Within r2SCAN+rVV10, the band of the skeletal bend at N bonded to two C and Hf (mixed with the torsion of CH3 bonded to N; Hf-N stretch of N bonded to two C and Hf; one mode per cell) at the reacting site after the step O-Hf(C5H5)(NMe2)2* → O-HfH(C5H5)(NMe2)* + MeN=CH2 (earlier: HfCp(NMe2)3 binds at O-H and loses NMe2 as HNMe2) on Q³ α-cristobalite SiO₂(101) surface (4.9 SiOH nm⁻²) (1.6 nm² per periodic cell) (remark: the product may have lower forms) is found to have a participation of the named motion in the band of 25 %.
Within r2SCAN+rVV10, the band of the rock of CH2 bonded to C and N (mixed with the rock of CH3 bonded to C; 3 modes per cell) at the reacting site after the step Si-H* + Hf(NEtMe)4 → Si-Hf(NEtMe)3* + HNEtMe on Si(111) with each topmost Si atom capped by a single H (1.2 nm² per periodic cell) (remark: the product may have lower forms) is found to have a participation of the named motion in the band of 46 %.
Within r2SCAN+rVV10, the band of the rock of CH3 bonded to Si (mixed with the antisymmetric Si-C stretch of CH3 bonded to Si; the 3rd highest in wavenumber of 3 such; 3 modes per cell) at the reacting site after the step O-H* + SiMe3Cl → O-SiMe3* + HCl on hydroxylated m-HfO₂(-111) surface (OH coverage: 2.3 nm⁻² terminal, 2.3 nm⁻² bridging) (1.3 nm² per periodic cell) (remark: the product may have lower forms) is found to have a participation of the named motion in the band of 66 %.